rhombohedral AgI3Tl2 (R-3), H interstitial; the study of a defect (r2SCAN+rVV10, against HSE06's band edges); mid-gap defect formation energy in the most favourable chemical-potential limit: 2.09 eV
hexagonal BeNdSi (P6_3/mmc); DFT (r2SCAN); volume: 19.3 A^3/atom
crystal of silicon grown at 950 °C with gallium impurities at a density of 10^19.1 cm⁻³; HSE (25% exact exchange in Si, 33% in Ge) defect energies in mass action; log10 of the free hole concentration p in cm⁻³: 19.04
tetragonal NTeTh (I4/mmm); r2SCAN+rVV10; total magnetic moment per atom: 0.00 μB per atom
B19 IrMo (Pmma); DFT (PBE); ΔHf: -0.33 eV per atom
cubic ordered Mg0.5Zn0.5 (Pm-3m); DFT (r2SCAN); D_calc: 4.29 g/cm3; decomposition energy ΔEd (compound minus competing phases): 55 meV/atom; cohesion energy: 1.66 eV per atom; D(EF): 0.29 per eV per atom
orthorhombic zirconium diphosphide (Pnma), (111) slab; DFT (r2SCAN); surface energy per unit area: 1.20 J/m^2
monoclinic InO8RhV2 (C2/m), N substituting for O; DFT (r2SCAN); room-temperature linewidth of the acceptor emission band: 0.42 eV; defect electron-phonon coupling strength (Huang-Rhys S): 5.2
monoclinic BiCl6Tl (C2/m); vdW-DF3-opt2; D_calc: 4.60 g/cm3
trigonal AcCsO2 (P-3m1); hybrid DFT (HSE06); calculated direct gap Eg^dir: 2.98 eV
orthorhombic HHo4Ir4Ru4Si8 (Fmm2), no spin; DFT (r2SCAN) (remark: 4f levels left out); calculated energy band gap: 0.00 eV
tetragonal ClO2SbZn (P4mm); r2SCAN+D4; D_calc: 4.94 g/cm3; decomposition energy ΔEd (compound minus competing phases): 19 meV/atom
rhombohedral ErF6Na3 (R3); DFT (r2SCAN) (remark: 4f levels left out); calculated energy band gap: 7.55 eV
rhombohedral Ge2NaO3Rb (R32); DFT (r2SCAN); total magnetic moment per atom: 0.00 μB per atom
hexagonal lanthanum dihydride (P6_3mc), (0001) slab, another cut; r2SCAN+rVV10 (remark: perhaps lowered by a distortion); surface energy per unit area: 0.72 J/m^2
monoclinic AcO4U (C2/m); DFT (r2SCAN) (remark: the magnetic order is undecided); site magnetic moment (max.): 0.89 μ_B; magnetization: 0.13 T; min(E_non-FM) − EFM: 0.0 meV per magnetic atom
(111) carbon face of cubic SiC strained by −0.5% and functionalized with one-third of a monolayer each of hydrogen, nitrogen and SiH3 groups; r2SCAN; ionization potential (IP): 5.47 eV; electron affinity (E_vac − EC): 3.79 eV
10-micrometre-thick layer of 4H SiC containing 2 × 10¹⁵ dopant atoms per cubic centimetre; DFT (PBEsol); ΔEf relative to the binaries: 0.0 meV/atom
monoclinic F4GaTl (C2/c); DD-r2SCANH with spin-orbit coupling; minimum direct energy gap less the fundamental gap with the dielectric-dependent hybrid DD-r²SCANH: 0.00 eV
LiZnGa9TeO18 (P3); DFT (r2SCAN); donor level depth EC − ED (hydrogenic model): 27.38 meV; aB* of a hydrogen-like donor: 18.5 angstrom; static permittivity εs in the screened Coulomb potential of a point charge: 14.1
orthorhombic O4Pr2S3Y2 (Amm2); DFT (r2SCAN); ΔHf: -3.09 eV per atom
NaPaO3 (Pnma); r2SCAN+rVV10; calculated energy band gap: 3.50 eV
trigonal Bi2O6Sr (P-31m), (0001) slab; HSE06, with the vacuum from r2SCAN+rVV10; ionisation potential at the HSE06 level: 6.58 eV; EA (HSE06, most stable surface): 3.77 eV
45 nm of Si with 4×10²⁰ cm⁻³ As on 3×10¹⁷ cm⁻³ B, after 0.001 s at 1250 °C with 5 times the interstitials; r2SCAN solubility by mass action in a pair-diffusion simulation; active surface dopant concentration Ns: 23.6 10¹⁹ cm⁻³